{"formula": "a free-standing (011) film of 8 cation layers cut from monoclinic (P21/c) HfO2", "case": "with 1 × (O replaced by 2 F) on each face per 37 Å² cell", "xc": "r²SCAN+rVV10", "remark": "not checked against measurements; the k-mesh can miss a band edge", "mean IE of the two faces [eV]": 8.27, "mean of the top- and bottom-surface EAs [eV]": 3.63, "theoretical energy band gap (counting any surface states) [eV]": 4.6}
{"formula": "α-cristobalite SiO2(101) with 4.9 single silanols per nm²", "case": "band of the bend of OH bonded to Hf (mixed with the Hf-O stretch of OH bonded to Hf; bend of OH bonded to Hf and Si; one mode per cell) at the reacting site after the step Hf-O-H* + SiCl4 → Hf-O-SiCl3* + HCl (earlier: HfCl4 binds at O-H and loses Cl as HCl, then H2O replaces the grafted group's Cl with OH, releasing HCl (three times)), 1.6 nm² cell", "xc": "rev-vdW-DF2", "remark": "not checked against measurements; the product may have lower forms; less sure, as it couples to atoms that were held", "IR intensity per cell with the field normal to the surface [km/mol]": 7.7}
{"formula": "defect complex of an oxygen vacancy and an added hydrogen atom near the a-HfO2/a-InGaZn4O7 heterointerface", "case": "1.8 Å deep in a-HfO2, measured from interface 1", "xc": "DFT-HSE06", "remark": "one site in one model", "M_tot (spin) for charge state +1 [μ_B]": 0.00, "nearest-neighbor distance of the H atom, to Hf, charge state +1 [Å]": 2.036, "intrinsic atomic orbital (IAO) partial charge of H in charge state +1 [e]": -0.32}
{"formula": "a-GaZnO (Ga:Zn = 2:1)", "case": "O atom (bonded to 2 Ga and 1 Zn; 3.02 Å from the defect) at interstitial H (charge -1; as H on metal; nearest metals Ga at 1.7 Å, Ga at 1.8 Å, Ga at 3.2 Å, Ga at 3.3 Å and Ga at 3.6 Å)", "xc": "DFT-r2SCAN", "remark": "such values missed their lab check; a learned potential made the glass; usually not the lowest form at this charge; includes a lasting rearrangement of the glass", "NQCC C_Q for ¹⁷O [MHz]": 4.71, "quadrupolar asymmetry": 0.77}
{"formula": "(2×1) Si(100) with one chlorine atom chemisorbed on each atom of the surface dimers", "case": "etch step (*Si)2(*SiCl)Si• + CF4(g) → (*Si)2(*SiCl)SiF + CF3(g) (the dangling bond taking F from CF4), 1.18 nm² supercell", "xc": "transition-state theory on rev-vdW-DF2//r²SCAN+rVV10", "remark": "r2SCAN+rVV10 missed its lab check on barriers; semilocal DFT tends to lower or remove radicals' barriers", "log10 of the forward rate per vacant site (s⁻¹) from the gas at a reactant partial pressure of 1 Torr and 25 °C": -9.9, "log10 of the forward rate per vacant site (s⁻¹) from the gas at a reactant partial pressure of 1 Torr and 250 °C": -4.1, "log10 of the forward rate per vacant site (s⁻¹) from the gas at a reactant partial pressure of 1 Torr and 600 °C": -0.8, "log₁₀ of the surface reaction rate constant k (s⁻¹) from the adsorbed state at 25 °C": -1.9, "log₁₀ of the surface reaction rate constant k (s⁻¹) from the adsorbed state at 250 °C": 4.5}
{"formula": "neutral Ti atom interacting with a neutral Rh atom in vacuum", "case": "lowest-energy state found, zero impact parameter, as a function of c.m. collision energy", "xc": "scalar-relativistic CCSD(T)", "remark": "not checked against measurements; less sure, as one determinant describes the pair poorly", "distance of closest approach at 1 eV [Å]": 1.531, "distance of closest approach at 3 eV [Å]": 1.485, "distance of closest approach at 10 eV [Å]": 1.381}
{"formula": "InGaZnO4 (amorphous, quench rate = 3 K/ps)", "case": "O atom (of a hydroxyl; neighbours In at 2.12 Å (which has 6 O), In at 2.14 Å (6 O); H at 0.980 Å; 0.98 Å from the defect) at interstitial H (charge +1; as a hydroxyl; nearest metals Ga at 2.5 Å, Ga at 2.5 Å, In at 2.7 Å, In at 2.7 Å and In at 3.0 Å)", "xc": "LAK with a full core hole on r²SCAN geometries", "remark": "such values missed their lab check; a learned potential made the glass", "O K-edge absorption onset shift relative to the same atom without the defect [eV]": 2.48, "change in oxygen K-edge X-ray absorption centroid energy from that of the same atom without the defect [eV]": 1.34}
{"formula": "sinoite (Si2N2O)", "case": "V_Si defect, charge +1, spin 1/2, about C1 symmetry, nucleus: O with 1 Si at 1.64 Å, with the most spin", "xc": "DFT-HSE06", "remark": "the state is in doubt", "l = 1 component of the spin population in the atom's PAW sphere [electrons]": 0.639}
{"formula": "gaseous SiH2(NSi2H6)", "case": "name: (disilylamido)dihydridosilicon", "xc": "ωB97X-D3(BJ)", "Hirshfeld charge of the central Si atom [e]": 0.27, "Hirshfeld atomic charge of each terminal H bound to the Si centre [e]": -0.07, "Hirshfeld charge on the disilylamido ligand [e]": -0.14, "Hirshfeld spin population on the central Si atom": 0.74, "spin population (Hirshfeld) of each terminal hydrogen attached to the central silicon": 0.06, "Hirshfeld spin population on the disilylamido ligand": 0.14}
{"formula": "β-Ga2O3 (C2/m) with substitutional Hf_Ga at a concentration of 3.2×10²¹ cm⁻³ (8.33% of Ga sites)", "case": "periodic neutral impurity centers, 6 O in the first coordination shell, pristine r2SCAN lattice vectors, non-SOC calculation", "xc": "TASK on r²SCAN geometries", "remark": "not checked against measurements", "theoretical undoped band-gap energy E_g0 [eV]": 4.060}
{"formula": "gaseous ScCl3(NHMe2)⁻", "case": "doublet, anion of: trichloro(dimethylamine)scandium", "xc": "ωB97X-D3(BJ)", "θ_max(Cl–Sc–N) [degrees]": 136}
{"formula": "wurtzite GaN alloyed with Ca and Si at 16.7% and 16.7% of the cation sites, respectively", "case": "(0001) film, biaxial strain ε = -2%, one quasi-random cation arrangement in a Ga32Ca8Si8N48 cell", "xc": "r²SCAN+rVV10", "remark": "not checked against measurements", "piezoelectrically stiffened longitudinal sound velocity along the c axis [km s⁻¹]": 7.83}
{"formula": "a-TiO2 with an OH site density of 4.1 sites/nm²", "case": "reaction O-H* + Hf(NMe2)4 → O-Hf(NMe2)3* + HNMe2 (Hf(NMe2)4 = tetrakis(dimethylamido)hafnium) at a full inhibitor layer of butylphosphonic acid (bound by BuPO3H2 + OH* → PC4H10O3* + H2O; 3.4 per nm²), less one molecule per cell,, 1.46 nm² surface unit cell", "xc": "r²SCAN+rVV10", "remark": "not checked against measurements; one patch of a glass that a learned potential made; the reference layer relaxed to a lower form; the separated products may be too high", "reaction energy from the separated reactants to the separated products [eV]": 0.86}
{"formula": "RuI* + * → Ru* + I* on Ru(0001), with * a surface site", "xc": "rev-vdW-DF2", "remark": "an earlier saddle may be higher", "Ru-I bond length in the transition state (breaking bond) [Å]": 3.01, "magnitude of the TS imaginary frequency with the slab atoms held fixed [cm-1]": 34, "Bader charge on the adsorbate in the transition state (net) [e]": -0.20, "ZPVE correction to the forward barrier height [eV]": 0.00}
{"formula": "amorphous Al2O3 with 7.2 OH per nm²", "case": "reaction [C3H4F3S]* + MoCl5 → Cl* + [C3H4F3S]MoCl4 at a full inhibitor layer of CF3C2H4SH (bound by CF3C2H4SH + OH* → C3H4SF3* + H2O; 2.7 per nm²), less one molecule per cell,, 1.11 nm² cell, gas at 10 Pa", "xc": "transition-state theory on HSE06-D3(BJ)//r²SCAN+rVV10", "remark": "not checked against measurements; from a constrained structure, not a true saddle; one patch of a glass that a learned potential made; the products lie above the transition state; the slab has a lower form; with estimated vibrations", "activation energy of the reaction from the adsorbed state, from the local Arrhenius slope at 400 °C [eV]": 0.59, "log10(k/s⁻¹) from the adsorbed state at 400 °C": 8.8, "log10 of the reaction probability per surface collision at 400 °C": 0.0}
{"formula": "clean MgO(100) slab", "case": "surface Mg atom (bonded to 5 O, and to O of the adsorbate; 0.1 Å above the adsorbate-free surface's top heavy atom) beside intact adsorbed EtOH, surface concentration Γ = 0.71 nm⁻²", "xc": "PBEsol ΔSCF on r²SCAN+rVV10 geometries", "remark": "its calibration, in a metal, may not carry over", "Mg 2p3/2 BE (vs. E_vac of the adsorbate-free surface, one-point calibration to experiment) [eV]": 53.55}
{"formula": "gaseous BMe2(NH2)", "case": "name: aminodimethylborane", "xc": "ωB97M-V without VV10//ωB97X-D3(BJ)", "remark": "not checked against measurements", "mean static electronic polarisability [Å³]": 7.52}
{"formula": "Ta(Zr) substitutional point defect at the 180° domain wall with (010) wall plane in FE orthorhombic Pca2_1 ZrO2", "case": "locally Pbca boundary, tetragonal motif reversed, polar layers not offset, defect with charge +1 at (0, 0, 0) in the paraelectric parent cell, 54 Å² of boundary per defect, boundary motion via O ions crossing the metal-atom plane", "xc": "r²SCAN+rVV10", "remark": "not checked against measurements", "total barrier to moving the same area of domain wall with no defect present [eV]": 0.656}
{"formula": "a-GaZnO (Ga:Zn = 5:1)", "case": "O atom (bonded to 2 Ga and 1 Zn at 1.83 to 1.97 Å), melt-quench model no. 2, without defects", "xc": "DFT-r2SCAN", "remark": "such values missed their lab check; a learned potential made the glass", "NQCC C_Q for ¹⁷O [MHz]": 5.46, "quadrupolar asymmetry": 0.66}
{"formula": "Ta(CH3)3Cl2* → Ta(CH2)(CH3)2Cl2* + H* on the N-terminated ε-TaN(10-11) surface", "xc": "rev-vdW-DF2", "remark": "this method puts whole depositions too far uphill", "reaction energy relative to isolated adsorbed species, without coadsorbate interactions [eV]": -1.20}
{"formula": "neutral Li atom interacting with a neutral Cs atom in vacuum", "case": "lowest-energy state found, zero impact parameter, as a function of c.m. collision energy", "xc": "scalar-relativistic r²SCAN", "remark": "not checked against measurements", "distance of closest approach at 1000 eV [Å]": 0.3445, "distance of closest approach at 3000 eV [Å]": 0.2094}
{"formula": "N replacing O in the TaC(001)/m-HfO2(001)/TaC(001) MIM stack", "case": "in monoclinic HfO2, 9.1 Å from the outermost electrode layer at interface 1, site with 3 Hf nearest neighbours, areal density 7.5×10¹³ cm⁻²", "xc": "DFT-r2SCAN", "remark": "one site in one model", "charge state at the electrode Fermi level [e]": -1, "defect-induced gain in Bader electrons of the electrode": -0.36, "charge state of the N atom by Bader charge partitioning [e]": -1.68, "shortest bond distance from the N atom, to a neighboring Hf [Å]": 1.99}
{"formula": "neutral Ag atom interacting with a neutral I atom in vacuum", "case": "lowest electronic state found, interaction energy divided by the bare nuclear Coulomb repulsion", "xc": "scalar-relativistic r²SCAN", "remark": "not checked against measurements", "Coulomb screening function at an internuclear distance of 2.4 Å": -0.000172}
{"formula": "clean (110) facet of W", "case": "CF3C2H4SH adsorbed, 1.13 nm² surface unit cell", "xc": "transition-state theory on optB88-vdW//r²SCAN+rVV10", "remark": "not checked against measurements", "molecular desorption activation energy from the local Arrhenius slope at 250 °C [eV]": 1.58, "log10 of the rate constant for non-dissociative desorption in s⁻¹ at 150 °C": -0.2, "log10 of the rate constant for non-dissociative desorption in s⁻¹ at 250 °C": 3.5, "log10 of the rate constant for non-dissociative desorption in s⁻¹ at 350 °C": 5.9, "log10 of the rate constant for non-dissociative desorption in s⁻¹ at 450 °C": 7.6}